{"formula": "ordered Lu2Te2.5S0.5", "sg": "Pm", "xc": "r²SCAN+D3(BJ)", "remark": "doubtful: it includes the strain energy of another functional's geometry", "heat of formation [eV per atom]": -1.66}
{"formula": "Cr6AlSi", "sg": "P4/mmm", "xc": "r²SCAN", "remark": "doubtful", "cell volume per atom [A^3/atom]": 12.7}
{"formula": "V6GeSn5", "sg": "P3m1", "xc": "r²SCAN", "remark": "doubtful", "magnetic moment per atom [Bohr magnetons per atom]": 0.07}
{"formula": "RbGaGeBrCl5", "sg": "P1", "xc": "GGA-PBEsol", "total (electronic + ionic) dielectric constant": 13.6}
{"formula": "PbGe2", "sg": "C2/m", "xc": "r²SCAN", "calculated bandgap energy [eV]": 0.00}
{"formula": "LiHgBiF6", "sg": "P3", "case": "+0.5% uniaxial strain along [0001]", "xc": "r²SCAN", "strain energy [meV per atom]": 0.073, "uniaxial stress σ (positive in tension) [GPa]": 0.396}
{"formula": "NbCoGa2", "sg": "P4/mmm", "xc": "r²SCAN", "cell volume per atom [A^3/atom]": 14.0}
{"formula": "MgZn5S4Se2", "sg": "P3m1", "case": "-1% biaxial strain in the (0001) plane", "xc": "HSE", "calculated Eg^dir [eV]": 2.785}
{"formula": "Bi2Sb2SeTe5", "sg": "C2/m", "xc": "r²SCAN+D4", "cell volume per atom [A^3/atom]": 33.4}
{"formula": "Sc2OS2", "sg": "Cmc21", "xc": "DFT-LDA", "remark": "doubtful: it includes the strain energy of another functional's geometry", "heat of formation [eV per atom]": -2.78}
{"formula": "SrPtZnAl2", "sg": "I4mm", "xc": "HSE", "mean density of states in a window of roughly ±0.2 eV centred on EF [states/eV per atom]": 0.449, "Voigt–Reuss–Hill shear modulus [GPa]": 31.44, "aggregate Young's modulus Y (VRH) [GPa]": 81.84, "elastic stiffness c11 [GPa]": 99.09, "elastic stiffness c12 [GPa]": 41.44, "elastic stiffness c13 [GPa]": 57.96}
{"formula": "Mg3Zn2Te5", "sg": "I-4m2", "case": "+1.5% uniaxial strain along [001]", "xc": "r²SCAN", "a [Å]": 4.435, "lattice parameter c [Å]": 32.31, "crystallographic density Dx [g/cc]": 4.398, "mean NN distance [Å]": 2.722, "smallest first-neighbour distance of tellurium [Å]": 2.678, "largest Te–ligand distance in the first coordination shell [Å]": 2.790}